Calculated properties

a-InGaO (In:Ga = 1:1), O atom (neighbours Ga at 1.84 Å (which has 4 O), Ga at 1.85 Å (4 O), In at 2.10 Å (6 O)), pristine, quenched model 4, 1 eV broadening, energies calibrated against the measured ZnO peak
functional: r²SCAN with half a core hole
remark: such values missed their lab check; a learned potential made the glass
rising-edge energy at 0.25 Mb in the O K-edge absorption spectrum: 532.52 eV
spectral centroid Ec of the oxygen K-edge absorption in the range 528 to 548 eV: 539.41 eV
O K-edge NEXAFS peak position (1st of 4): 537.0 eV
absorption peak position E_peak at the O K edge (peak 2 of 4): 538.8 eV
O K-edge XANES peak position (peak 3 of 4): 544.0 eV
E_peak (O K-edge XAS, peak 4 of 4): 546.6 eV

amorphous InGaZnO_x (In/Ga/Zn molar ratio 3/1/2), O atom (neighbours Ga at 1.85 Å (which has 4 O), Zn at 2.04 Å (4 O), In at 2.19 Å (6 O)), pristine, quenched model 1, 1 eV broadening, energies calibrated against the measured ZnO peak
functional: LAK with a full core hole on r²SCAN geometries
remark: such values missed their lab check; a learned potential made the glass
rising-edge energy at 0.25 Mb in the O K-edge absorption spectrum: 531.60 eV
spectral centroid Ec of the oxygen K-edge absorption in the range 528 to 548 eV: 538.07 eV
E_peak of the O K-edge absorption (single peak): 533.9 eV

amorphous InGaZnO_x (In/Ga/Zn molar ratio 5/1/3), O atom (of a hydroxyl; neighbours In at 2.19 Å (which has 6 O), In at 2.21 Å (6 O), In at 2.44 Å (6 O); H at 0.966 Å; 0.97 Å from the defect) at interstitial H (charge +1; as a hydroxyl; nearest metals Zn at 2.3 Å, In at 2.6 Å, In at 2.7 Å, In at 2.7 Å and Zn at 3.0 Å), broadening width 1 eV, energies corrected to reproduce the experimental peak in ZnO
functional: LAK with a full core hole on r²SCAN geometries
remark: such values missed their lab check; a learned potential made the glass
rising-edge energy at 0.25 Mb in the O K-edge absorption spectrum: 532.86 eV
spectral centroid Ec of the oxygen K-edge absorption in the range 528 to 548 eV: 539.52 eV
O K-edge NEXAFS peak position (1st of 3): 534.9 eV
absorption peak position E_peak at the O K edge (peak 2 of 3): 541.2 eV
O K-edge XANES peak position (peak 3 of 3): 547.0 eV

amorphous In-Ga-Zn oxide (In:Ga:Zn = 4:2:3), O atom (neighbours Ga at 1.94 Å (which has 5 O), Zn at 1.96 Å (4 O), In at 2.21 Å (6 O), In at 2.25 Å (5 O); 2.45 Å from the defect) at an O vacancy (charge 0; the missing O was bonded to 3 In and 1 Zn; nearest metals In at 1.9 Å, In at 2.2 Å, Zn at 2.3 Å, In at 2.3 Å and Zn at 3.2 Å), 1 eV broadening, energy scale calibrated to ZnO's measured peak
functional: r²SCAN with half a core hole
remark: such values missed their lab check; a learned potential made the glass; it may ionize in a larger cell
rising-edge energy at 0.25 Mb in the O K-edge absorption spectrum: 531.61 eV
spectral centroid Ec of the oxygen K-edge absorption in the range 528 to 548 eV: 539.03 eV
O K-edge NEXAFS peak position (1st of 5): 533.7 eV
absorption peak position E_peak at the O K edge (peak 2 of 5): 539.5 eV
O K-edge XANES peak position (peak 3 of 5): 541.5 eV
E_peak (O K-edge XAS, peak 4 of 5): 543.9 eV